| formula | space group | functional | result |
|---|---|---|---|
| La2VPt3Si4 | P-4m2, no. 115 | r2SCAN meta-GGA | magnitude of the V spin magnetic moment with spin-orbit coupling 1.93 μB |
| Nb3ICl7 | P3m1, no. 156 | r2SCAN+rVV10 | magnitude of the Nb spin magnetic moment with spin-orbit coupling 0.17 μB |
| Tl2MoF5 | C2/c, no. 15 | r2SCAN+U | magnitude of the Mo spin magnetic moment with spin-orbit coupling 1.73 μB |
| KCu2OsBr8 | P-1 | r2SCAN+rVV10 | magnitude of the Cu spin magnetic moment with spin-orbit coupling 0.27 μB; magnitude of the Os spin magnetic moment with spin-orbit coupling 1.14 μB |
| Na3ScPu2S6 | C2/m | r2SCAN meta-GGA | magnitude of the Pu spin magnetic moment with spin-orbit coupling 4.52 μB |
| In2GaNpCl6 | R3, no. 146 | r2SCAN+rVV10 | magnitude of the Np spin magnetic moment with spin-orbit coupling 3.53 μB; total spin magnetic moment with spin-orbit coupling 3.88 μB per formula unit |
| CaCe2Te4 | I-42d, no. 122 | r2SCAN+rVV10 | magnitude of the Ce spin magnetic moment with spin-orbit coupling 1.03 μB |
| Cs2PuCl4 | I4/mmm, no. 139 | r2SCAN+U | magnitude of the Pu spin magnetic moment with spin-orbit coupling 5.24 μB; total spin magnetic moment with spin-orbit coupling 5.88 μB per formula unit |
| Gd2CoPo2O6(SO4)2 | P-1 | r2SCAN+U | magnitude of the Gd spin magnetic moment with spin-orbit coupling 6.82 μB; magnitude of the Co spin magnetic moment with spin-orbit coupling 2.57 μB; total spin magnetic moment with spin-orbit coupling 3.00 μB per formula unit |
| KNaAmNbO5 | P4/nmm, no. 129 | r2SCAN meta-GGA | magnitude of the Am spin magnetic moment with spin-orbit coupling 5.36 μB |
| Li3Ce2PaS6 | C2/m, no. 12 | r2SCAN meta-GGA | magnitude of the Ce spin magnetic moment with spin-orbit coupling 1.09 μB; magnitude of the Pa spin magnetic moment with spin-orbit coupling 0.95 μB; total spin magnetic moment with spin-orbit coupling 3.79 μB per formula unit |
| YTa2Fe2 | I4/mmm, no. 139 | r2SCAN meta-GGA | magnitude of the Fe spin magnetic moment with spin-orbit coupling 1.24 μB |